DFT results

Crystal; System; Functional; Remark; Result
otherwise H-covered Si(110); band of the Si-H stretch of SiH bonded to three Si (one mode per cell) at the reacting site after the step SiH2CH3* → SiH* + CH4(g) (at two bonded surface atoms (Si-SiH2CH3 and Si-H)), 1.3 nm² cell; PBEsol; "not checked against measurements; the product may have lower forms"; infrared intensity I_⊥ (per cell, field perpendicular to the surface plane) 4.1 km/mol
amorphous SiO2 with 4.1 OH/nm²; "band of the symmetric Si-Cl stretch of Cl bonded to Si (mixed with the motion of the slab's own bonds; skeletal bend at Si bonded to three Cl and O; one mode per cell) at the reacting site after the step O-H* + SiCl4 → O-SiCl3* + HCl, 1.5 nm² cell"; r²SCAN+rVV10; "not checked against measurements; one small patch, and a learned potential made the glass; the product may have lower forms; less sure, as it couples to atoms that were held"; infrared intensity I_⊥ (per cell, field perpendicular to the surface plane) 14 km/mol
hydroxylated α-Al2O3(0001), with 15.3 bridging OH per nm²; "band of the bend of CH bonded to two C and Hf (mixed with the C-C stretch of CH bonded to two C; the 3rd highest in wavenumber of 8 such; one mode per cell) at the reacting site after the step O-H* + Hf(MeCp)2Me(OMe) → O-Hf(MeCp)2(OMe)* + CH4, 1.4 nm² cell"; PBEsol; "not checked against measurements; the product may have lower forms; rough, from few k-points"; infrared intensity per cell, sum of the two in-plane polarizations 4.9 km/mol
(0001) surface of β-Si3N4 bearing 6.0 NH2 and 6.0 NH per square nanometer; "band of the scissor of NH2 bonded to Mo (one mode per cell) at the reacting site after the step N-MoCl4* + NH3 → N-MoCl3(NH2)* + HCl (earlier: MoCl5 binds at N-H and loses Cl as HCl; one surface proton had also moved), 1.5 nm² cell"; PBEsol; "not checked against measurements; the product may have lower forms"; infrared intensity I_⊥ (per cell, field perpendicular to the surface plane) 23 km/mol
2×1-reconstructed (100) face of germanium with each row consisting of identically oriented OH–Ge–Ge–H dimers; band of the bend of OH bonded to Ge (4 modes per cell) at the reacting site before the step O-H* + HfCl4 → O-HfCl3* + HCl, 1.3 nm² cell; r²SCAN+rVV10; "not checked against measurements; this method's intensities are noisy on Si and Ge, and weak ones by twofold or more"; infrared intensity I_⊥ (per cell, field perpendicular to the surface plane) 170 km/mol
clean Si0.75Ge0.25(001)-2×1; "band of the rock of SiH3 bonded to Si (mixed with the motion of the slab's own bonds; 2 modes per cell) at the reacting site after the step SiH4(g) → SiH3* + H* (at the two atoms of one dimer (bare Si and bare Si)), 2.4 nm² cell"; PBEsol; "not checked against measurements; the product may have lower forms"; infrared intensity I_⊥ (per cell, field perpendicular to the surface plane) 1.2 km/mol
amorphous HfO2 with 6.7 F per nm²; "band of the skeletal bend at Hf bonded to five F and O (mixed with the skeletal bend at Hf bonded to two F and four O; 2 modes per cell), 1.2 nm² cell"; rev-vdW-DF2; "not checked against measurements; one small patch, and a learned potential made the glass; less sure, as it couples to atoms that were held"; infrared intensity I_⊥ (per cell, field perpendicular to the surface plane) 21 km/mol